According to r²SCAN with the RPA's correction, a neutral Fe vacancy in Mn2FeAl3 (P4/mmm) has an energy of a vacancy of Fe with the RPA's correction of 0.91 eV.
According to r²SCAN with the RPA's correction, a neutral Fe vacancy in MnFe3Al2 (Cmmm) has an energy of a vacancy of Fe with the RPA's correction of 1.73 eV.